Calculations on IrRh3P4S4 (R3) with MACE-MPA-0 (machine-learned potential) yield a bulk elastic modulus of 161 GPa. With PET-OMat-S (machine-learned potential), we obtain for cubic Sc₄P₃N (Pm3̄m) a bulk elastic modulus of 111 GPa. Calculations on tetragonal HfRu₂P₂ (I4/mmm) with PBEsol yield a bulk elastic modulus of 237 GPa. Calculations on Sr2Pd2Mn2SiGe3 (C2) with PET-OMat-S (machine-learned potential) yield a bulk elastic modulus of 87 GPa. Calculations on Hf2Ti2P (P-3m1) with MACE-MPA-0 (machine-learned potential) yield a bulk elastic modulus of 118 GPa. With PBEsol, we obtain for Sc4Ir2Cu (R-3m) a bulk elastic modulus of 123 GPa. Calculations on hexagonal Zn₄Pt₂GaSi (P6̄m2) with PBEsol yield a bulk elastic modulus of 143 GPa. With PBEsol, we obtain for tetragonal ZrPd₂Ag (I4/mmm) a bulk elastic modulus of 172 GPa. Calculations on cubic CaPdAu₄ (F4̄3m) with HSE06 yield a bulk elastic modulus of 109 GPa. With PBEsol, we obtain for tetragonal Ti₄TaRu₃Al₂ (P4mm) a bulk elastic modulus of 168 GPa. Calculations on Cd2Sn2NAs3 (C2) with PET-OMat-S+D3(BJ) (machine-learned potential) yield a bulk elastic modulus of 61 GPa. Calculations on rhombohedral CaIn₂PbBr₆ (R3) with PBEsol yield a bulk elastic modulus of 20 GPa.